First-principles data

When the reaction Al(CH3)3(g) → Al(CH3)2* + CH3* (dissociative adsorption; Al(CH3)2 goes to the N rest atom and CH3 to the Al adatom) at an adatom and the nearest rest atom (bare Al and bare N) on clean AlN(000-1)-(2×2) with Al adatoms (A = 1.00 nm² per surface cell) is calculated with r2SCAN+rVV10, the transition-state interatomic distance of the Al–N bond made in the reaction is 1.91 angstrom, the transition-state interatomic distance of the C–Al bond made in the reaction is 2.21 angstrom, the R(Al-C) in the transition-state geometry, bond broken is 2.17 angstrom and the lower bound on the imaginary vibrational wavenumber of the transition state is 365 cm^-1.